First-principles data

formula	system	functional	remark	result
C5H6(a) → C5H5(a) + H(a) on NiSi(111) (Ni/Si-terminated)	-	harmonic transition-state theory on optB88-vdW//rev-vdW-DF2	the same calculation in rev-vdW-DF2 missed its lab check on barriers	log10 of the forward rate constant in s⁻¹ at 200 °C 5.5; log10 of the forward rate constant in s⁻¹ at 300 °C 6.9; log10 of the forward rate constant in s⁻¹ at 400 °C 7.9; lg(k_rev/s⁻¹) at 300 °C, site-normalised, unit coverages 2.4; log10 of the fraction of gas-phase collisions with the surface that lead to reaction at 300 °C 0.0
reaction Ni(tmeda)* → Ni(CH3N(CH3)CH2CHN(CH3)CH3)* + H* on Ni(111)	tmeda: tetramethylethylenediamine	harmonic transition-state theory on RPBE//rev-vdW-DF2	the barrier may be too low, as DFT didn't follow the whole path	log10 of the forward rate constant in s⁻¹ at 200 °C 0.9; log10 of the forward rate constant in s⁻¹ at 300 °C 3.2; log10 of the forward rate constant in s⁻¹ at 400 °C 4.8; lg(k_rev/s⁻¹) at 300 °C, site-normalised, unit coverages 5.4
scission of surface-bound CCN into surface-bound CN and a carbon adatom on Rh(111)	-	harmonic transition-state theory on rev-vdW-DF2	this method missed its lab check on barriers	log10 of the forward rate constant in s⁻¹ at 200 °C 0.4; log10 of the forward rate constant in s⁻¹ at 300 °C 2.5; log10 of the forward rate constant in s⁻¹ at 400 °C 4.0; lg(k_rev/s⁻¹) at 300 °C, site-normalised, unit coverages 1.7
*SiHI → *SiH + *I over Mo(321)	-	harmonic transition-state theory on optB88-vdW//rev-vdW-DF2	the same calculation in rev-vdW-DF2 missed its lab check on barriers; the saddle is mainly another motion than the bond's breaking	log10 of the forward rate constant in s⁻¹ at 200 °C 11.0; log10 of the forward rate constant in s⁻¹ at 300 °C 11.2; log10 of the forward rate constant in s⁻¹ at 400 °C 11.4; lg(k_rev/s⁻¹) at 300 °C, site-normalised, unit coverages -5.8
BCl* dissociation to B* and Cl* on the Ir(111) surface	-	harmonic transition-state theory on optB88-vdW//rev-vdW-DF2	the same calculation in rev-vdW-DF2 missed its lab check on barriers	log10 of the forward rate constant in s⁻¹ at 200 °C -1.4; log10 of the forward rate constant in s⁻¹ at 300 °C 1.0; log10 of the forward rate constant in s⁻¹ at 400 °C 2.7; lg(k_rev/s⁻¹) at 300 °C, site-normalised, unit coverages 7.7
c-C5(ads) → CCCCC(ads) on Ru(10-15)	ring-C5: a ring of bare carbon atoms	harmonic transition-state theory on rev-vdW-DF2	this method missed its lab check on barriers	log10 of the forward rate constant in s⁻¹ at 200 °C 11.8; log10 of the forward rate constant in s⁻¹ at 300 °C 12.1; log10 of the forward rate constant in s⁻¹ at 400 °C 12.3; log10 k_r (s⁻¹) for the reverse reaction at 300 °C -5.1
AlH(CH3)2F* dissociation to AlH(CH3)2* + F* on the (110) face of the γ phase of TiAl, Al-terminated	-	harmonic transition-state theory on rev-vdW-DF2	this method missed its lab check on barriers	log10 of the forward rate constant in s⁻¹ at 200 °C 6.3; log10 of the forward rate constant in s⁻¹ at 300 °C 7.3; log10 of the forward rate constant in s⁻¹ at 400 °C 7.9; lg(k_rev/s⁻¹) at 300 °C, site-normalised, unit coverages 10.0
decomposition of the HCl adsorbate to Cl and H adatoms on mixed Al/Co-terminated CoAl(110)	-	harmonic transition-state theory on RPBE//rev-vdW-DF2	the saddle is mainly another motion than the bond's breaking	log10 of the forward rate constant in s⁻¹ at 200 °C 9.7; log10 of the forward rate constant in s⁻¹ at 300 °C 10.2; log10 of the forward rate constant in s⁻¹ at 400 °C 10.4; lg(k_rev/s⁻¹) at 300 °C, site-normalised, unit coverages -2.6; log10 of the fraction of gas-phase collisions with the surface that lead to reaction at 300 °C -3.8
CNH(a) → CN(a) + H(a) on the Si-terminated (112) face of the tetragonal polymorph of MoSi2	-	harmonic transition-state theory on optB88-vdW//rev-vdW-DF2	the same calculation in rev-vdW-DF2 missed its lab check on barriers	log10 of the forward rate constant in s⁻¹ at 200 °C 4.0; log10 of the forward rate constant in s⁻¹ at 300 °C 5.9; log10 of the forward rate constant in s⁻¹ at 400 °C 7.2; lg(k_rev/s⁻¹) at 300 °C, site-normalised, unit coverages 0.4
surface dissociation step HCO* + * → CO* + H* on Al/Rh-terminated RhAl(110)	-	harmonic transition-state theory on optB88-vdW//rev-vdW-DF2	the same calculation in rev-vdW-DF2 missed its lab check on barriers	log10 of the forward rate constant in s⁻¹ at 200 °C 6.2; log10 of the forward rate constant in s⁻¹ at 300 °C 7.4; log10 of the forward rate constant in s⁻¹ at 400 °C 8.3; lg(k_rev/s⁻¹) at 300 °C, site-normalised, unit coverages -2.6
the reaction RuCl4* + SiCl3* → RuCl3* + SiCl4* on Ru/Si-terminated CsCl-type RuSi(110)	-	harmonic transition-state theory on rev-vdW-DF2	this method missed its lab check on barriers; the barrier may be too low, as DFT didn't follow the whole path; only an estimate, as no saddle converged	common logarithm of the rate constant of the forward reaction in s⁻¹ per site, at 200 °C and unit coverages -0.8; common logarithm of the rate constant of the forward reaction in s⁻¹ per site, at 300 °C and unit coverages 1.6; common logarithm of the rate constant of the forward reaction in s⁻¹ per site, at 400 °C and unit coverages 3.3; lg(k_rev/s⁻¹) at 300 °C, site-normalised, unit coverages 10.7
WOCl4* + SiH3* → WOCl3* + SiH3Cl* on tetragonal WSi2(112) (Si termination)	-	harmonic transition-state theory on rev-vdW-DF2	this method missed its lab check on barriers; further bonds break past the saddle	common logarithm of the rate constant of the forward reaction in s⁻¹ per site, at 200 °C and unit coverages -0.1; common logarithm of the rate constant of the forward reaction in s⁻¹ per site, at 300 °C and unit coverages 2.0; common logarithm of the rate constant of the forward reaction in s⁻¹ per site, at 400 °C and unit coverages 3.4
dissociation of adsorbed CH3CH2CHC into CH3CHCHC* and H* on Si-terminated CoSi2(111)	-	harmonic transition-state theory on r2SCAN+rVV10//rev-vdW-DF2	the same calculation in rev-vdW-DF2 missed its lab check on barriers	log10 of the forward rate constant in s⁻¹ at 200 °C 3.9; log10 of the forward rate constant in s⁻¹ at 300 °C 5.4; log10 of the forward rate constant in s⁻¹ at 400 °C 6.5; lg(k_rev/s⁻¹) at 300 °C, site-normalised, unit coverages 4.3
reaction Al(CH3CH(CH3)O)(N(CH3)2)2* → Al(N(CH3)2)2* + CH3CH(CH3)O* on Al-terminated Al3Ti(110)	-	harmonic transition-state theory on optB88-vdW//rev-vdW-DF2	the same calculation in rev-vdW-DF2 missed its lab check on barriers	log10 of the forward rate constant in s⁻¹ at 200 °C 6.2; log10 of the forward rate constant in s⁻¹ at 300 °C 7.4; log10 of the forward rate constant in s⁻¹ at 400 °C 8.3; lg(k_rev/s⁻¹) at 300 °C, site-normalised, unit coverages 6.4; log10 of the fraction of gas-phase collisions with the surface that lead to reaction at 300 °C 0.0
reaction Ta((CH3)3CN)(N(CH3)2)3* → Ta((CH3)3CN)(CH3NCH2)(N(CH3)2)2* + H* on N-terminated ε-TaN(10-11)	-	harmonic transition-state theory on rev-vdW-DF2	this method missed its lab check on barriers	log10 of the forward rate constant in s⁻¹ at 200 °C 11.6; log10 of the forward rate constant in s⁻¹ at 300 °C 11.9; log10 of the forward rate constant in s⁻¹ at 400 °C 12.1; lg(k_rev/s⁻¹) at 300 °C, site-normalised, unit coverages 1.7; log10 of the fraction of gas-phase collisions with the surface that lead to reaction at 300 °C 0.0
the reaction SiHCl3* → SiHCl2* + Cl* on Si-terminated PtSi(011) (axes b < a < c)	-	harmonic transition-state theory on optB88-vdW//rev-vdW-DF2	the same calculation in rev-vdW-DF2 missed its lab check on barriers; the saddle is mainly another motion than the bond's breaking	log10 of the forward rate constant in s⁻¹ at 200 °C 7.1; log10 of the forward rate constant in s⁻¹ at 300 °C 8.1; log10 of the forward rate constant in s⁻¹ at 400 °C 8.7; lg(k_rev/s⁻¹) at 300 °C, site-normalised, unit coverages -3.3; log10 of the fraction of gas-phase collisions with the surface that lead to reaction at 300 °C -4.0
reaction of adsorbed CH with adsorbed O to form adsorbed OH and adsorbed C on W(110)	-	harmonic transition-state theory on r2SCAN+rVV10//rev-vdW-DF2	the same calculation in rev-vdW-DF2 missed its lab check on barriers	common logarithm of the rate constant of the forward reaction in s⁻¹ per site, at 200 °C and unit coverages -11.3; common logarithm of the rate constant of the forward reaction in s⁻¹ per site, at 300 °C and unit coverages -7.1; common logarithm of the rate constant of the forward reaction in s⁻¹ per site, at 400 °C and unit coverages -4.1; lg(k_rev/s⁻¹) at 300 °C, site-normalised, unit coverages 5.7
reaction Cu(hfac)2* → Cu(CF3C(O)CC(CF3)O)(hfac)* + H* on Al-terminated θ-CuAl2(001) precovered with 3.8 C2H5 per nm²	1.83 nm² cell, hfac: hexafluoroacetylacetonate	harmonic transition-state theory on rev-vdW-DF2	this method missed its lab check on clean surfaces' barriers; the surface itself rearranges; the barrier may be too high, as the path starts above the reactants' lowest state; the layer rearranges into a higher form than its reference, and a lower one may exist; may be too fast, as any rise to the separated fragments isn't counted	log10 of the forward rate constant in s⁻¹ at 200 °C -9.3; log10 of the forward rate constant in s⁻¹ at 300 °C -5.4; log10 of the forward rate constant in s⁻¹ at 400 °C -2.6
reaction MoH2Cp2* → MoH2(cyclo[CCHCHCHCH])(Cp)* + H* on Si-terminated Mo5Si3(110)	-	harmonic transition-state theory on r2SCAN+rVV10//rev-vdW-DF2	the same calculation in rev-vdW-DF2 missed its lab check on barriers; the saddle has no imaginary mode on a rigid slab	log10 of the forward rate constant in s⁻¹ at 200 °C 5.1; log10 of the forward rate constant in s⁻¹ at 300 °C 6.4; log10 of the forward rate constant in s⁻¹ at 400 °C 7.3; lg(k_rev/s⁻¹) at 300 °C, site-normalised, unit coverages -2.2; log10 of the fraction of gas-phase collisions with the surface that lead to reaction at 300 °C 0.0
Mo(NH2)F6* → Mo(HF)(NH)F5* on the Mo/N-terminated β-Mo2N(001) surface	-	harmonic transition-state theory on optB88-vdW//rev-vdW-DF2	the same calculation in rev-vdW-DF2 missed its lab check on barriers; only an estimate, as no saddle converged	log10 of the forward rate constant in s⁻¹ at 200 °C 0.9; log10 of the forward rate constant in s⁻¹ at 300 °C 3.0; log10 of the forward rate constant in s⁻¹ at 400 °C 4.5
the reaction cyclo[CH(SiH3)CHCHCHCH]* → cyclo[CH(SiH2)CHCHCHCH]* + H* on Sc/Si-terminated ScSi(010) (axes c < a < b)	-	harmonic transition-state theory on rev-vdW-DF2	this method missed its lab check on barriers; the program warned about an electronic state	log10 of the forward rate constant in s⁻¹ at 200 °C 10.5; log10 of the forward rate constant in s⁻¹ at 300 °C 11.1; log10 of the forward rate constant in s⁻¹ at 400 °C 11.5; lg(k_rev/s⁻¹) at 300 °C, site-normalised, unit coverages 9.3; log10 of the fraction of gas-phase collisions with the surface that lead to reaction at 300 °C 0.0
reaction Al(N(CH3)2)2(EtCp)* → Al(N(CH3)2)(EtCp)* + N(CH3)2* on Al-terminated RuAl(100)	-	harmonic transition-state theory on rev-vdW-DF2	this method missed its lab check on barriers	log10 of the forward rate constant in s⁻¹ at 200 °C 4.2; log10 of the forward rate constant in s⁻¹ at 300 °C 5.8; log10 of the forward rate constant in s⁻¹ at 400 °C 7.0; lg(k_rev/s⁻¹) at 300 °C, site-normalised, unit coverages 9.6; log10 of the fraction of gas-phase collisions with the surface that lead to reaction at 300 °C 0.0
surface scission of the Al–CH3CH(CH2)CH3 bond, Al(CH3CH(CH2)CH3)* → Al* + CH3CH(CH2)CH3*, on IrAl(110) with mixed Al/Ir termination	-	harmonic transition-state theory on r2SCAN+rVV10//rev-vdW-DF2	the same calculation in rev-vdW-DF2 missed its lab check on barriers; a much lower path may exist	log10 of the forward rate constant in s⁻¹ at 200 °C -5.8; log10 of the forward rate constant in s⁻¹ at 300 °C -2.6; log10 of the forward rate constant in s⁻¹ at 400 °C -0.3; lg(k_rev/s⁻¹) at 300 °C, site-normalised, unit coverages 4.4
the reaction SiFI2* → SiI2* + F* on Co/Si-terminated CoSi(100)	-	harmonic transition-state theory on rev-vdW-DF2	this method missed its lab check on barriers	log10 of the forward rate constant in s⁻¹ at 200 °C -4.0; log10 of the forward rate constant in s⁻¹ at 300 °C -1.0; log10 of the forward rate constant in s⁻¹ at 400 °C 1.1; lg(k_rev/s⁻¹) at 300 °C, site-normalised, unit coverages 0.2
dissociation of adsorbed NH2 into NH* and H* on Si-terminated Mo3Si(110)	-	harmonic transition-state theory on rev-vdW-DF2	this method missed its lab check on barriers	log10 of the forward rate constant in s⁻¹ at 200 °C -0.5; log10 of the forward rate constant in s⁻¹ at 300 °C 1.8; log10 of the forward rate constant in s⁻¹ at 400 °C 3.5; lg(k_rev/s⁻¹) at 300 °C, site-normalised, unit coverages 4.5
scission of chemisorbed SiN into N and Si adatoms on Si-terminated NiSi2(111)	-	harmonic transition-state theory on rev-vdW-DF2	this method missed its lab check on barriers; the surface itself rearranges	log10 of the forward rate constant in s⁻¹ at 200 °C 1.1; log10 of the forward rate constant in s⁻¹ at 300 °C 3.1; log10 of the forward rate constant in s⁻¹ at 400 °C 4.5; lg(k_rev/s⁻¹) at 300 °C, site-normalised, unit coverages 9.5
CHC(O)CHO* + O* → CHC(O)CO* + OH* step on the (111) surface of Cu	-	harmonic transition-state theory on RPBE//rev-vdW-DF2	-	common logarithm of the rate constant of the forward reaction in s⁻¹ per site, at 200 °C and unit coverages 3.9; common logarithm of the rate constant of the forward reaction in s⁻¹ per site, at 300 °C and unit coverages 5.5; common logarithm of the rate constant of the forward reaction in s⁻¹ per site, at 400 °C and unit coverages 6.7; lg(k_rev/s⁻¹) at 300 °C, site-normalised, unit coverages 5.0
the reaction SiH3N(CH3)2* → N(CH3)2* + SiH3* on Si-terminated C49-TiSi2(021) (axes a < c < b)	-	harmonic transition-state theory on optB88-vdW//rev-vdW-DF2	the same calculation in rev-vdW-DF2 missed its lab check on barriers; the surface itself rearranges; the barrier may be too low, as DFT didn't follow the whole path	log10 of the forward rate constant in s⁻¹ at 200 °C 7.9; log10 of the forward rate constant in s⁻¹ at 300 °C 8.9; log10 of the forward rate constant in s⁻¹ at 400 °C 9.6; lg(k_rev/s⁻¹) at 300 °C, site-normalised, unit coverages 2.4; log10 of the fraction of gas-phase collisions with the surface that lead to reaction at 300 °C -0.5
the reaction Al(CH3)2* + TaBr5* → Al(CH3)2Br* + TaBr4* on Al-terminated Al3Ta(110)	-	harmonic transition-state theory on optB88-vdW//rev-vdW-DF2	the same calculation in rev-vdW-DF2 missed its lab check on barriers; a lower minimum lies just before the saddle	common logarithm of the rate constant of the forward reaction in s⁻¹ per site, at 200 °C and unit coverages 13.0; common logarithm of the rate constant of the forward reaction in s⁻¹ per site, at 300 °C and unit coverages 13.1; common logarithm of the rate constant of the forward reaction in s⁻¹ per site, at 400 °C and unit coverages 13.1
H loss from SiH3OC(CH3)(CHC(CH3)(O))* to form SiH2OC(CH3)(CHC(CH3)(O))* + H* on IrSi(011) (Si-terminated, axis convention b < a < c)	-	harmonic transition-state theory on optB88-vdW//rev-vdW-DF2	the same calculation in rev-vdW-DF2 missed its lab check on barriers; a lower, chelated state may have been missed; the saddle has no imaginary mode on a rigid slab; it probably has a faster way to split; the saddle is mainly another motion than the bond's breaking	log10 of the forward rate constant in s⁻¹ at 200 °C 12.0; log10 of the forward rate constant in s⁻¹ at 300 °C 12.1; log10 of the forward rate constant in s⁻¹ at 400 °C 12.1
reaction Ta(N(CH3)2)5* → Ta(CH3NCH2)(N(CH3)2)4* + H* on Si-terminated TaSi2(10-12)	-	harmonic transition-state theory on RPBE//rev-vdW-DF2	the barrier may be too low, as DFT didn't follow the whole path; the reactant is unbound in this method, so this means little	log10 of the forward rate constant in s⁻¹ at 200 °C 3.8; log10 of the forward rate constant in s⁻¹ at 300 °C 4.8; log10 of the forward rate constant in s⁻¹ at 400 °C 5.5
surface dissociation step CH2* + * → CH* + H* on Al/Ni-terminated NiAl(110)	-	harmonic transition-state theory on r2SCAN+rVV10//rev-vdW-DF2	the same calculation in rev-vdW-DF2 missed its lab check on barriers	log10 of the forward rate constant in s⁻¹ at 200 °C 10.8; log10 of the forward rate constant in s⁻¹ at 300 °C 11.2; log10 of the forward rate constant in s⁻¹ at 400 °C 11.5; lg(k_rev/s⁻¹) at 300 °C, site-normalised, unit coverages 7.1